Sc2SnO5 in No. 15 was studied in r2SCAN+rVV10, where its formation enthalpy equals -3.11 eV atom⁻¹.

Within r2SCAN+rVV10, Cu2Hg2SiSe5 in Cc is found to have a formation enthalpy of -0.30 eV atom⁻¹.

GeSi2Te5 in No. 2 was studied in r2SCAN+rVV10, where its formation enthalpy equals -0.04 eV atom⁻¹.

Within r2SCAN, Mg3Ru2In5 in C2/m (no spin) is found to have a formation enthalpy of -0.13 eV atom⁻¹.

MoCo in No. 67 was studied in r2SCAN, where its formation enthalpy equals 0.17 eV atom⁻¹.

Within r2SCAN+rVV10, Cu2Hg2SnO5 in C2/c is found to have a formation enthalpy of -0.94 eV atom⁻¹.

Mn5Fe2O8 in No. 1 was studied in r2SCAN+U, where its formation enthalpy equals -1.83 eV atom⁻¹.

Within r2SCAN, NiSiN2 in P42/mmc is found to have a formation enthalpy of -0.73 eV atom⁻¹.

Within r2SCAN, magnesium orthosilicate in No. 51 is found to have a formation enthalpy of -3.03 eV atom⁻¹. In the lab, Mg2SiO4 (Pnma) shows a formation enthalpy of -2176.9 kJ/mol (single crystal, 298.15 K, HF solution calorimetry).

La4Ti2ReO12 in No. 148 was studied in r2SCAN+U, where its formation enthalpy equals -3.39 eV atom⁻¹.

Within r2SCAN+rVV10, Cu2HfRuS5 in No. 82 is found to have a formation enthalpy of -0.85 eV atom⁻¹.

Within r2SCAN, Ru2Cu3 in No. 10 is found to have a formation enthalpy of 0.03 eV atom⁻¹.